r2SCAN run on Mg2PbSiP4 (I-4) finished: volume = 23.5 Å³ per atom
r2SCAN run on Cd3HgO4 (No. 31), (110) face, 9.6 Å film finished: electron affinity = 5.35 eV
HISS run on Pd8Al7Ir (No. 1), close pair (remark: doubtful: it includes the strain energy of another functional's geometry) finished: interaction energy of the pair (negative for attraction) = -0.993 eV
PBEsol run on AuInSn (No. 186), neutral point defect V(In), 24-atom cell finished: density of states within about 0.4 eV of the Fermi level = 0.407 states/eV per atom
B1WC run on Sc2S2BrI (No. 25) finished: theoretical widest gap near the Fermi level = 2.699 eV, theoretical gap between filled and empty levels = 2.699 eV
PBEsol run on HoCr6Ge6 (P6/mmm), Si substituting for Ge (site 2 of 3), 5.56% Si finished: lattice constant a = 5.026 Å, lattice constant c = 8.206 Å, mean distance from the doped site to its 6 nearest neighbours = 2.488 Å, change in volume per atom = -0.370 %
r2SCAN run on Pd3S (No. 63), point defect Sb(Pd) (10-fold site), 8.33% Sb finished: density of states within about 0.4 eV of the Fermi level = 0.520 states/eV per atom
r2SCAN run on HgZn3S2Se2 (No. 25) finished: volume = 22.6 Å³ per atom